Task: estimate the r2SCAN with a full core hole result for an O atom (neighbours In at 2.07 Å (which has 5 O), In at 2.08 Å (5 O), In at 2.22 Å (6 O)) in amorphous In2O3 (defect-free, quenched sample 7, 1 eV broadening, energy scale calibrated to ZnO's measured peak) (remark: such values missed their lab check; a learned potential made the glass).
Answer: E_onset (O K-edge, σ = 0.25 Mb) 531.00 eV, O K-edge XAS centroid (528–548 eV) 538.04 eV, O K-edge XAS peak position (1st of 2 peaks) 532.9 eV and O K-edge absorption peak energy (2nd of 2 peaks) 537.2 eV

Task: estimate the HSE06 result for an N vacancy with added H near the interface of Si3N4 on the polar faces of GaN (1.4 Å into the GaN from interface 1, the Ga face, (0001), of GaN against Si3N4) (remark: one site in one model; the passivant doesn't stay bonded at the defect; the defect moves or rebonds away from this site; its depth differs with its charge).
Answer: total spin magnetization in charge state +1 1 μB, distance from the H atom to its nearest bonded neighbor, N, in the +1 charge state 1.023 Å, partial charge of the hydrogen atom from intrinsic atomic orbitals, charge state +1 0.31 e and Hirshfeld spin moment of the Ga atom carrying the most spin, charge state +1 0.29 μB